Computed values

Formula  Symmetry  Theory  Mean electron mass [electron masses]
monoclinic Sr2P2Se6  P2_1/c  r2SCAN+rVV10  1.30
monoclinic C7H11CuI2N2  C2/m  r2SCAN+rVV10  2.40
cubic RhAsTe  P2_13  r²SCAN  1.40
rhombohedral Sn2SeCl2  R-3m  r2SCAN+rVV10  0.33
orthorhombic K2AuBr2Cl2  Fmmm  r2SCAN+rVV10  1.30
rhombohedral Np3CmO8  R-3m  r²SCAN  4.60
tetragonal BaLa2PdO5  P4/mbm  r²SCAN  7.80
Th2S3-type Ti2O3  Pnma  r2SCAN+U  3.30
monoclinic IrSbS  P2_1/c  r²SCAN  0.68
Cs2Ag2PuTe4  C2/m  r2SCAN+rVV10  4.10
triclinic C15H9ClO2  P-1  r2SCAN+rVV10  5.00
tetragonal NaAlPo2  I4/mcm  r2SCAN+rVV10  0.27
triclinic C14H14CdN2O5  P-1  r2SCAN+rVV10  6.90
monoclinic LiOsO2F2  P2_1/c  r²SCAN  3.50
tetragonal RbK2Ni2F7  I4/mmm  r2SCAN+U  4.50
monoclinic AgFeMo2O8  C2/c  r2SCAN+U  4.10